Computed values

According to HSE06 hybrid DFT, a regular Si-Si bond with an added H atom near the SiO2/Si0.75Ge0.25(001) interface, Si0.75Ge0.25 strained to Si (located in Si0.75Ge0.25, interface 1 at a distance of 1.6 Å) (remark: one site in one model; shallow levels aren't counted; its depth differs with its charge) has a stable charge state at the VBM of Si0.75Ge0.25 of 1 e and a lowest-energy charge state with the Fermi level at the Si0.75Ge0.25 CBM of -1 e.

At the r2SCAN meta-GGA level, niobium monophosphide (I41md) (NbAs-type crystal, [001] tensile test, cell otherwise free to relax) shows a minimum Nb–P distance at maximum stress among atoms that are neighbors in the unstrained crystal of 2.58 angstrom and a maximum Nb–P bond length at peak stress (bonds as defined in the unstrained crystal) of 2.93 angstrom.

According to optB86b-vdW on r2SCAN geometries, ruthenium-site tin in RuTi (Pm-3m) (Δμi ≤ 0 and vacancy E_f ≥ 0 as the only bounds on the rich limits, no limits from other compounds) (remark: not checked against measurements) has a solution energy of Sn under Ru-rich conditions, relative to bulk Sn of 1.98 eV and a solution energy of Sn under Ti-rich conditions, relative to bulk Sn of 0.45 eV.

According to r2SCAN meta-GGA, the substitutional Ni-Cl pair (both on Cu sites) in copper (Fm-3m) (3.72 Å pair in a 108-site cell, parent sites 3.57 Å apart, 4 host atoms common to both first shells) (remark: this method missed its lab check on indium's pairs in Cu and Ag) has a binding energy (positive for attraction) of -0.014 eV.